According to r2SCAN+D4, Ba4SbBiO (100) (I4mm, No. 107) (13.0 Å slab) has a γ_surf of 0.68 J m-2.
At the HSE06 level, the (10-10) surface of RhGe4 (P3121) (8.9 Å film) (remark: doubtful: it includes the strain energy of another functional's geometry) shows a γ_surf of 1.09 J m-2.
According to MACE-MPA-0 (machine-learned potential), MnFe3CoNi (110) (P4mm, No. 99) (6.9 Å slab) has a γ_surf of 2.51 J m-2.
At the r2SCAN+SOC level, the (11-20) surface of Sc3GeS2 (P-3m1) (3.7 Å film) (remark: doubtful: it includes the strain energy of another functional's geometry) shows a γ_surf of 1.17 J m-2.
According to PBEsol, YIrGe (010) (Pnma, No. 62) (6.4 Å slab) has a γ_surf of 1.73 J m-2.
According to PBEsol, the (100) surface of CsAgSe4 (P212121) (8.6 Å film) has a γ_surf of 0.29 J m-2.
At the r2SCAN level, V3Ru (001) (Cmcm, No. 63) (8.4 Å slab) shows a γ_surf of 3.06 J m-2.
At the HSE06 level, CoPtNi2Al2 (110) (P4mm, No. 99) (8.0 Å slab) (remark: doubtful: it includes the strain energy of another functional's geometry) shows a γ_surf of 1.66 J m-2.
According to r2SCAN+SOC, Pt8In (100) (I4/mmm, No. 139) (12.6 Å slab) (remark: doubtful: it includes the strain energy of another functional's geometry) has a γ_surf of 2.11 J m-2.
At the PET-OMat-S (machine-learned potential) level, the (110) surface of CaZn2Al2 (P4/nmm) (6.2 Å film) shows a γ_surf of 0.87 J m-2.
According to HSE03, CaYRh2 (110) (P4/mmm, No. 123) (7.1 Å slab) (remark: doubtful: it includes the strain energy of another functional's geometry) has a γ_surf of 1.25 J m-2.
According to r2SCAN, NbW4Mo (010) (Amm2, No. 38) (4.7 Å slab) has a γ_surf of 3.73 J m-2.
According to HISS, Heusler YAg2In (110) (9.7 Å slab) (remark: doubtful: it includes the strain energy of another functional's geometry) has a γ_surf of 1.15 J m-2.
According to LDA, the (10-10) surface of Ba2Pt2Al (R-3m) (7.5 Å film) (remark: doubtful: it includes the strain energy of another functional's geometry) has a γ_surf of 0.83 J m-2.
According to HSE06, LiNbO3-type MgTiO3 (11-20) (10.1 Å slab) has a γ_surf of 1.41 J m-2.
At the PBEsol level, YIn6 (101) (P4/nbm, No. 125) (7.7 Å slab) shows a γ_surf of 0.56 J m-2.